Computed values

Crystal; Space group; Functional; Remark; Energy of formation [eV per atom]; measured
rocksalt SrSe; -; rev-vdW-DF2; doubtful: it includes the strain energy of another functional's geometry; -2.10; formation enthalpy -385.8 kJ/mol, or -1.999 eV/atom (298 K)
ZrO₂; P4₂/nmc, No. 137; SevenNet-l3i5 (machine-learned potential); -; -3.31; ZrO2 (monoclinic, P21/c): formation enthalpy -258.5 kcal/mol (298 K)